Simulation summary

DFT (PBE) run on Zr2Co2AsSb (R3m) finished: G_VRH = 78.06 GPa, Young's modulus (Voigt–Reuss–Hill average) = 198.0 GPa, elastic tensor component C11 = 242.7 GPa, elastic tensor component C12 = 88.81 GPa, elastic tensor component C13 = 94.79 GPa